| compound | space group | system | method | result |
|---|---|---|---|---|
| ZrTi2Ru | P4/mmm | - | HISS | density of states within about 0.2 eV of the Fermi level 0.740 states/eV per atom; mean Fermi velocity 3.620 10⁵ m/s |
| NbZn2Mg | P4/mmm | on the lattice of NbZn2Al | PBEsol | density of states within about 0.2 eV of the Fermi level 0.422 states/eV per atom; mean Fermi velocity 4.481 10⁵ m/s; Drude plasma energy (mean over directions) 4.372 eV; Drude plasma energy (in the basal plane) 4.494 eV; Drude plasma energy (along c) 4.117 eV; resistivity times mean free path, ρλ (mean over directions) 14.64 10⁻¹⁶ Ω m² |
| Y2PtCu | Amm2 | - | r²SCAN+SOC | density of states within about 0.2 eV of the Fermi level 0.604 states/eV per atom; mean Fermi velocity 4.205 10⁵ m/s |
| Ni3PtAl4 | Pmmm | on the lattice of Ru3PtAl4 | r2SCAN | density of states within about 0.2 eV of the Fermi level 0.387 states/eV per atom |